Simulation summary

Calculations on In3PSb2 (space group I4/mmm) (+1.6% uniaxial strain along [100], other dimensions held) with r2SCAN yield an average nearest-neighbor distance of 2.837 Å, a shortest Sb–X distance (X in the first shell) of 2.978 Å and a longest Sb–neighbour distance in the first coordination sphere of 3.204 Å.
Calculations on a 2D sheet of AlGaMnS4 with PBE yield an average nearest-neighbor distance of 2.320 Å, a distance between the outermost atomic planes of 9.171 Å, an a-axis length of 3.689 Å and a first-shell ⟨d⟩ at the S site of 2.358 Å.
Calculations on SnTiBiLiO6 (space group R3) (+2.25% uniaxial strain along [11-20], other dimensions held) with r2SCAN yield an average nearest-neighbor distance of 2.006 Å, a shortest Li–X distance (X in the first shell) of 2.113 Å and a longest Li–neighbour distance in the first coordination sphere of 2.607 Å.
With r2SCAN, we obtain for a 2D sheet of SnYSbS4 (on the lattice of ScSnSbS4) an average nearest-neighbor distance of 2.723 Å, a distance between the outermost atomic planes of 9.958 Å and an average distance from the Y site to its 6 nearest neighbors of 2.743 Å.
With PBE, we obtain for MoGeSi (space group Cmmm) (+2.4% uniaxial strain along [001], other dimensions held) an average nearest-neighbor distance of 2.642 Å, a shortest Si–X distance (X in the first shell) of 2.591 Å and a longest Si–neighbour distance in the first coordination sphere of 2.760 Å.
With rVV10, we obtain for SnGeS2 (space group Pmc21) (on the lattice of SnGeSe2) an average nearest-neighbor distance of 2.544 Å and an average distance from the S site to its 3 nearest neighbors of 2.629 Å.
Calculations on Al3NiCu (space group P3m1) (on the lattice of PtNiAl3) with PBE yield an average nearest-neighbor distance of 2.502 Å and an average distance from the Cu site to its 11 nearest neighbors of 2.650 Å.
With PBEsol, we obtain for Ti2CaPbO6 (space group R3m) (-3% biaxial strain in the (0001) plane, other dimensions held) an average nearest-neighbor distance of 1.985 Å, a shortest O–X distance (X in the first shell) of 1.853 Å and a longest O–neighbour distance in the first coordination sphere of 1.988 Å.
Calculations on bismuthyl bromide (space group Pnma) (+2.25% biaxial strain in the (001) plane, other dimensions held) with r2SCAN yield an average nearest-neighbor distance of 2.449 Å, a shortest Bi–X distance (X in the first shell) of 2.142 Å and a longest Bi–neighbour distance in the first coordination sphere of 2.272 Å.
Calculations on a 2D sheet of Sb2SeTe2 (+1.5% uniaxial strain along a shortest lattice vector, other dimensions held) with r2SCAN yield an average nearest-neighbor distance of 2.954 Å, a distance between the outermost atomic planes of 7.198 Å, a shortest Sb–X distance (X in the first shell) of 2.806 Å and a longest Sb–neighbour distance in the first coordination sphere of 3.186 Å.
With r2SCAN, we obtain for Nb3VTa2C6 (space group C2/m) (+2.25% biaxial strain in the (100) plane, other dimensions held) an average nearest-neighbor distance of 2.191 Å, a shortest V–X distance (X in the first shell) of 2.196 Å and a longest V–neighbour distance in the first coordination sphere of 2.236 Å.
With PBEsol, we obtain for a 2D sheet of WVS2Se2 an average nearest-neighbor distance of 2.392 Å, a distance between the outermost atomic planes of 3.198 Å, an a-axis length of 3.200 Å, a lattice parameter b of 5.549 Å and an average distance from the W site to its 6 nearest neighbors of 2.460 Å.
With PBE, we obtain for ordered GaP0.2As0.8 (space group R3m) (+2% biaxial strain in the (0001) plane, other dimensions held) an average nearest-neighbor distance of 2.480 Å, a shortest P–X distance (X in the first shell) of 2.401 Å and a longest P–neighbour distance in the first coordination sphere of 2.484 Å.
With PBEsol, we obtain for ScGaO3 (space group R32) (on the lattice of InGaO3) an average nearest-neighbor distance of 2.033 Å and an average distance from the Sc site to its 6 nearest neighbors of 2.147 Å.
With PBEsol, we obtain for CoMn (space group P4/mmm) (-3% biaxial strain in the (110) plane, other dimensions held) an average nearest-neighbor distance of 2.360 Å, a shortest Co–X distance (X in the first shell) of 2.360 Å and a longest Co–neighbour distance in the first coordination sphere of 2.396 Å.
With PBEsol, we obtain for SnHfPb2O6 (space group Pmm2) (+1.6% uniaxial strain along [100], other dimensions held) an average nearest-neighbor distance of 2.137 Å, a shortest Sn–X distance (X in the first shell) of 2.019 Å and a longest Sn–neighbour distance in the first coordination sphere of 2.136 Å.
With PBEsol, we obtain for Cu3AuGe4 (space group P2/m) (+3% uniaxial strain along [100], other dimensions held) an average nearest-neighbor distance of 2.514 Å, a shortest Ge–X distance (X in the first shell) of 2.463 Å and a longest Ge–neighbour distance in the first coordination sphere of 2.674 Å.
With PBEsol, we obtain for NbSi7C8 (space group P3m1) (+3% biaxial strain in the (0001) plane, other dimensions held) an average nearest-neighbor distance of 1.924 Å, a shortest Si–X distance (X in the first shell) of 1.899 Å and a longest Si–neighbour distance in the first coordination sphere of 1.945 Å.
With LDA, we obtain for a 2D sheet of BiSbTe3 (+0.8% biaxial strain in its plane) an average nearest-neighbor distance of 3.008 Å, a distance between the outermost atomic planes of 7.357 Å, a shortest Te–X distance (X in the first shell) of 2.946 Å and a longest Te–neighbour distance in the first coordination sphere of 3.188 Å.
Calculations on Ti5HfN6 (space group P-6m2) (on the lattice of HfZr5N6) with PBE yield an average nearest-neighbor distance of 2.281 Å and an average distance from the Ti site to its 6 nearest neighbors of 2.284 Å.
Calculations on GeSi3O8 (space group Immm) (+1.5% shear strain between [010] and [001]) with PBE yield an average nearest-neighbor distance of 1.795 Å, a shortest Si–X distance (X in the first shell) of 1.778 Å and a longest Si–neighbour distance in the first coordination sphere of 1.898 Å.
With PBE, we obtain for BiAl2LaO6 (space group R32) (on the lattice of LaSc2BiO6) an average nearest-neighbor distance of 2.154 Å and an average distance from the Al site to its 6 nearest neighbors of 2.074 Å.
Calculations on ordered Ti0.5Hf0.5O2 (space group Pnc2) (on the lattice of SnHfO4) with PBEsol yield an average nearest-neighbor distance of 1.948 Å and an average distance from the Ti site to its 6 nearest neighbors of 2.046 Å.
Calculations on copper gallium oxide (space group R3m) (+3% biaxial strain in the (0001) plane, other dimensions held) with PBEsol yield an average nearest-neighbor distance of 1.929 Å, a shortest Cu–X distance (X in the first shell) of 1.984 Å and a longest Cu–neighbour distance in the first coordination sphere of 1.984 Å.